* PbCdS2 [R-3m]: TM cell volume per atom 22.9 A^3/atom
* LiHgCl3 [C2/m]: rVV10 electron effective mass m* 0.46 m0
* ZrTaV4 [F-43m]: HSE06 (remark: without LO-TO splitting) highest-frequency Γ mode without LO–TO splitting 239 cm-1
* TlMgRhI6 [P312]: r²SCAN+D3(BJ)-ATM+SOC formation enthalpy -0.89 eV per atom